Simulation summary

At the r2SCAN+rVV10 level, a surface Al atom (bonded to 3 O, and to I of the adsorbate; 0.4 Å above the adsorbate-free surface's top heavy atom; one of 3 alike) beside reacted TiI4 (split into I3Ti (on Al and O) and I (on Al)) on bare α-Al2O3(0001) (coverage 0.73 per nm²) (remark: other products may be lower) shows a length of the shortest aluminum–oxygen bond of 1.68 Å, an Al-O bond length (max) of 1.83 Å and an Al–I bond length to the adsorbate of 2.60 Å.